Calculated properties

At the GGA-PBEsol level, orthorhombic Cs$_2$Li$_2$TiTe$_4$ [No. 21] (remark: without LO-TO splitting) shows an ω$_{max}$(Γ) of 363 cm^-1.

According to PET-OMat-S (machine-learned potential), hexagonal MgZnGa [No. 194] has an enthalpy of formation of -0.1 eV per atom.

According to r²SCAN, tetragonal LaMn$_2$AlGaC [No. 99] (remark: doubtful) has an electronic DOS in a window of about ±0.4 eV centered on the Fermi energy of 0.424 states/eV per atom, an electron spin polarization in an energy window around E$_F$ of 26.83 % and a highest spin magnetic moment among all atomic sites of 2.930 μ_B.

According to EAM (force field), Pd7Co [Fm-3m] has a polycrystalline longitudinal sound velocity of 4.887 km/s, a transverse sound velocity v$_t$ of the polycrystalline aggregate of 2.214 km/s and a Debye temperature from elastic constants of 305.9 K.

According to M06-2X, monoclinic ordered In$_{0.25}$Ga$_{0.25}$Al$_{0.5}$Sb$_{0.5}$As$_{0.5}$ [No. 8] (under uniaxial strain of +2.4% in the [010] direction) has a computed E$_{gap}$ of 3.4 eV.

At the HSE level, rhombohedral Ba$_2$LaNbO$_6$ [No. 148] (under biaxial strain of +1.6% in the (0001) plane, other dimensions fixed) shows a computed smallest direct gap of 4.608 eV.

According to HSE, rhombohedral Sc$_5$Al$_2$N$_7$ [No. 166] (under biaxial strain of +1.5% in the (0001) plane, other dimensions fixed) has a computed E$_{gap}$ of 1.3 eV.

At the r²SCAN level, orthorhombic AlRuGa [No. 63] (using the MgRuGa cell parameters) (remark: doubtful: the average over energy may be far from the value at the Fermi level itself, and can even change the other way) shows an electronic DOS in a window of about ±0.2 eV centered on the Fermi energy of 0.271 states/eV per atom.

According to rev-vdW-DF2, hexagonal YPtGe [No. 186] has a computed E$_{gap}$ of 0.0 eV.

According to HSE, Fe5MoGe2 [P-4m2] has a V/N of 14 A^3/atom.

At the HSE level, MgRuO4F [C2/m] (remark: doubtful) shows a computed E$_{gap}$ of 1.3 eV.

According to LDA, rhombohedral ordered AlAs$_{0.2}$Sb$_{0.8}$ [No. 160] has an electron effective mass m* of 0.10 m0.